crystal, case, theory, result
gaseous Sn(O2CH)2⁻, "doublet, rearranged, anion of: bis(formato)tin", ωB97X-D3(BJ), Hirshfeld charge on Sn 0.07 e; Hirshfeld spin density on Sn 0.88
gaseous SnMe3Br⁻, "doublet, anion of: bromotrimethyltin", ωB97X-D3(BJ), "Hirshfeld charge on Sn 0.26 e; least positive methyl ligand charge (Hirshfeld) -0.26 e; q_max (Hirshfeld, single CH3 ligand) -0.23 e; Hirshfeld charge on Br -0.54 e; Hirshfeld spin density on Sn 0.55; minimum Hirshfeld spin population on a single methyl ligand 0.04"